| formula | space group | case | theory | result |
|---|---|---|---|---|
| PtAg3 | Pm-3m | under uniaxial strain of +3% in the [111] direction | r2SCAN | density of electronic states g(E) within roughly 0.2 eV on either side of the Fermi level 0.272 states/eV per atom; energy difference ΔE with respect to the unstrained lattice 6.851 meV per atom; axial stress under uniaxial loading (tensile positive) 4.321 GPa |
| ScNi2Pb | Fm-3m | - | PBEsol | density of electronic states g(E) within roughly 0.2 eV on either side of the Fermi level 0.624 states/eV per atom; ⟨v_F⟩ 3.999 10⁵ m/s; polycrystalline shear modulus in the Voigt-Reuss-Hill approximation 44.83 GPa; Young's modulus E in the Hill approximation 120.7 GPa; elastic stiffness coefficient c11 164.4 GPa; elastic stiffness coefficient c12 113.3 GPa |
| RhIn2 | Fm-3m | - | HSE06 | density of electronic states g(E) within roughly 0.2 eV on either side of the Fermi level 0.424 states/eV per atom; ⟨v_F⟩ 10.55 10⁵ m/s; polycrystalline shear modulus in the Voigt-Reuss-Hill approximation 31.93 GPa; Young's modulus E in the Hill approximation 86.99 GPa; elastic stiffness coefficient c11 148.7 GPa; elastic stiffness coefficient c12 83.72 GPa |
| YCuP2 | I-4m2 | - | PBEsol+SOC | density of electronic states g(E) within roughly 0.2 eV on either side of the Fermi level 0.276 states/eV per atom |
| TiRhZn | P-3m1 | - | MS2 | density of electronic states g(E) within roughly 0.2 eV on either side of the Fermi level 0.524 states/eV per atom |
| Mg3Cu2In | P4/mmm | - | HSE06 | density of electronic states g(E) within roughly 0.2 eV on either side of the Fermi level 0.268 states/eV per atom |
| NbW3 | P4/mmm | - | HISS | density of electronic states g(E) within roughly 0.2 eV on either side of the Fermi level 0.271 states/eV per atom; ⟨v_F⟩ 8.906 10⁵ m/s; polycrystalline shear modulus in the Voigt-Reuss-Hill approximation 129.8 GPa; Young's modulus E in the Hill approximation 341.2 GPa; elastic stiffness coefficient c11 471.0 GPa; elastic stiffness coefficient c12 257.4 GPa |
| ordered TaMo0.5W1.5 | Cmmm | - | r2SCAN | density of electronic states g(E) within roughly 0.2 eV on either side of the Fermi level 0.490 states/eV per atom; direction-averaged Drude plasma frequency 6.780 eV; ⟨ρλ⟩ (orientational average) 9.407 10⁻¹⁶ Ω m² |
| Pd2AuCu | P4/mmm | - | OFR2 | density of electronic states g(E) within roughly 0.2 eV on either side of the Fermi level 0.745 states/eV per atom; ⟨v_F⟩ 4.132 10⁵ m/s |
| Zn3Al | C2/m | - | HSE06 | density of electronic states g(E) within roughly 0.2 eV on either side of the Fermi level 0.259 states/eV per atom; ⟨v_F⟩ 14.52 10⁵ m/s |
| InAl2PAs2 | Immm | - | LDA | density of electronic states g(E) within roughly 0.2 eV on either side of the Fermi level 0.374 states/eV per atom |
| FeNiP | P-62m | +1.8% [11-20]/[0001] shear strain | vdW-DF-C09 | density of electronic states g(E) within roughly 0.2 eV on either side of the Fermi level 0.710 states/eV per atom; spin polarization ratio near the Fermi energy -65.37 %; maximum site-projected spin moment 1.444 μB |